First-principles data

Within r2SCAN, tetragonal La5 Ru2 Sn1 [I4/mcm] is found to have an interband imaginary permittivity ε″ at 0.5 eV of 64, an interband imaginary permittivity ε″ at 0.75 eV of 35, an interband imaginary permittivity ε″ at 1 eV of 33, an interband imaginary permittivity ε″ at 1.25 eV of 34, an interband imaginary permittivity ε″ at 1.5 eV of 31 and an interband imaginary permittivity ε″ at 2 eV of 25. tetragonal Ca4 In3 Sn1 [P4/mmm] was studied in r2SCAN, where its interband imaginary permittivity ε″ at 3 eV equals 8.3 and its interband imaginary permittivity ε″ at 5 eV equals 5.4. Within r2SCAN, hexagonal Al2 Cu1 Zr6 [P6̄2m] is found to have an interband imaginary permittivity ε″ at 3 eV of 13 and an interband imaginary permittivity ε″ at 5 eV of 8.3. Within r2SCAN, orthorhombic Al1 Ba1 Cu2 Ga2 [Cmcm] is found to have an interband imaginary permittivity ε″ at 3 eV of 15 and an interband imaginary permittivity ε″ at 5 eV of 6.5.